Computed values

* HfSnS2Se2 (P2/m, #10), 2D form, 1-layer: PBE+D3(BJ) ΔE_f -0.82 eV/atom
* Ga3BP4 (P-43m, #215): DFT (PBEsol) ΔE_f -0.28 eV/atom
* CdP2 (I4122): DFT (PBEsol) ΔE_f -0.10 eV/atom
* NaMoO2 (R-3m, #166): WC (remark: doubtful: it includes the strain energy of another functional's geometry) ΔE_f -1.72 eV/atom
* InSbTe3 (Cc, #9): DFT (PBE) ΔE_f -0.13 eV/atom
* In2GaAl4PAs6 (Cm): MACE-MPA-0 (machine-learned potential) ΔE_f -0.40 eV/atom
* Ti5NiBPb2 (Amm2, #38): DFT-LDA (remark: doubtful) ΔE_f -0.27 eV/atom
* GeBiSbTe4 (R3m, #160), 2D form, 1-layer: rev-vdW-DF2 ΔE_f -0.09 eV/atom